First-principles data

corundum (Al<sub>2</sub>O<sub>3</sub>), Ca–Cl complex (CaAl–ClO) by HSE06 (remark: the host may rearrange around Cl_O(-1)) => binding energy (positive if they attract) (Fermi level at the conduction band's bottom) 0.38 eV
Zr2Si (I4/mcm), neutral Zr vacancy, Zr-rich by r2SCAN => unrelaxed formation energy 4.58 eV
sarabauite (CaSb<sub>10</sub>O<sub>10</sub>S<sub>6</sub>), O-on-S antisite (OS), at (0.17, 0.07, 0.31), Wyckoff 8f by DD-RSH-CAM (remark: The perfect crystal gains by a distortion that a defect or a carrier set off in another calculation, so it is probably unstable at 0 K, and these numbers are for the undistorted form) => transition level above valence band (+1/0) 0.62 eV, transition level below conduction band (+1/0) 2.27 eV
KNa<sub>2</sub>O(OH) (No. 107), O vacancy defect (VO), 2a (0, 0, 0.36) by HSE06 (remark: further charges may be stable) => transition level above valence band (+2/+1) 1.68 eV, transition level below conduction band (+2/+1) 2.16 eV, transition level above valence band (+1/0) 2.36 eV, transition level below conduction band (+1/0) 1.49 eV
CsAsSe<sub>2</sub> (No. 61), small electron polaron by r2SCAN+rVV10 => trapping energy 0.20 eV, level below conduction band 1.02 eV, distortion energy 0.82 eV, hopping barrier 0.20 eV
SrCaYRuO<sub>6</sub> (No. 7), (011) surface plane, a half layer of Y termination above CaO, from the bulk band edges by HSE06 => electron affinity 1.4 eV
ordered AlSb<sub>0.75</sub>As<sub>0.25</sub> (No. 215), (210) surface plane, a half layer of Al termination above 2 Sb, from the bulk band edges by r2SCAN+rVV10 => ionization potential 5.1 eV
Zr<sub>2</sub>Si<sub>0.5</sub>Co<sub>0.5</sub> (No. 140), random solid solution by r2SCAN => mean nearest neighbour distances (Zr–Si) 2.81 Å, mean nearest neighbour distances (Zr–Co) 2.78 Å, mean nearest neighbour distances (Si–Si) 2.79 Å, mean nearest neighbour distances (Si–Co) 2.64 Å, mean nearest neighbour distances (Co–Co) 2.64 Å